Crystal  Theory  Remark  Valence offset (film less substrate) [eV]  Conduction offset (film less substrate) [eV]
BAs (110) [F-43m]/ZnTe (110) [F-43m] stack  r2SCAN+rVV10 with HSE06 band edges  -  0.479  0.199
CsCl (110) [Pm-3m]/GeO2 (110) [P42/mnm] stack  r2SCAN+rVV10 with HSE06 band edges  -  0.620  3.46
V2MoO8 (010) [Cmm2]/MoTe2 (0001) [P63/mmc] stack  r2SCAN+rVV10 with HSE06 band edges  -  -1.57  -0.830
InSe (0001) [P63/mmc]/AgAlSe2 (101) [I-42d] stack  r2SCAN+rVV10 with HSE06 band edges  -  0.135  -1.05
AlAs (110) [F-43m]/Cs2PtCl6 (110) [Fm-3m] stack  r2SCAN+rVV10 with HSE06 band edges  -  1.21  0.0390
ZrSe3 (001) [P21/m]/RuTe2 (110) [Pa-3] stack  r2SCAN+rVV10 with HSE06 band edges  -  0.537  0.783
Pm-3m CsPbF3(100) on P42/mnm SnO2(100)  r2SCAN+rVV10 with HSE06 band edges  -  0.918  0.826
CaZn2P2 (0001) [P-3m1]/SiO2 (001) [P41212] stack  r2SCAN+rVV10 with HSE06 band edges  -  3.72  -2.34
SrNb2O6 (011) [P21/c]/BaZnOS (010) [Cmcm] stack  r2SCAN+rVV10 with HSE06 band edges  -  -1.14  -0.00931
NaO (0001) [P-62m]/CrBr3 (0001) [R-3] stack  r2SCAN+rVV10 with HSE06 band edges  -  1.11  2.08
Sb2AsS2 (20-1) [C2/m]/TlInSe2 (211) [I4/mcm] stack  r2SCAN+rVV10 with HSE06 band edges  -  0.231  -0.111
P4/nmm NaMgAs(001) on P3121 Te(10-10), fit 2  r2SCAN+rVV10 with HSE06 band edges  -  0.210  1.55
P21/m HfS3(001) on Fm-3m MgS(100)  r2SCAN+rVV10 with HSE06 band edges  -  -0.687  -2.58
BP (110) [F-43m]/SrNb2O6 (010) [P21/c] stack  r2SCAN+rVV10 with HSE06 band edges  -  3.37  0.815
BAs (110) [F-43m]/GaSe (0001) [P63/mmc] stack  r2SCAN+rVV10 with HSE06 band edges  -  0.229  0.190
IrAs3 (110) [Im-3]/AlSb (110) [F-43m] stack  r2SCAN+rVV10 with HSE06 band edges  -  0.707  -0.118
Fd-3m Ge(110) on F-43m BP(110)  r2SCAN+rVV10 with HSE06 band edges  -  0.750  -0.529
P-4m2 InGaAs2(001) [zincblende (100)] on Fm-3m MgSe(100)  r2SCAN+rVV10 with HSE06 band edges  -  1.43  -0.546
P-3m1 CaMg2As2(0001) on C2/c GdNbO4(010)  r2SCAN+rVV10 with HSE06 band edges  4f levels left out  4.60  1.25
CaS (100) [Fm-3m]/Na3P (10-11) [P63/mmc] stack  r2SCAN+rVV10 with HSE06 band edges  -  -1.50  0.734
Ba3P2O8 (0001) [R-3m]/AlN (11-20) [P63mc] stack  r2SCAN+rVV10 with HSE06 band edges  -  -1.77  -0.352
F-43m BeSe(110) on R-3c LaAlO3(01-12), fit 3  r2SCAN+rVV10 with HSE06 band edges  -  0.912  -0.996
CdAs2 (110) [I4122]/SnO2 (101) [P42/mnm] stack  r2SCAN+rVV10 with HSE06 band edges  -  2.93  0.987
YOF (0001) [R-3m]/P (010) [Cmce] stack  r2SCAN+rVV10 with HSE06 band edges  -  -2.92  3.35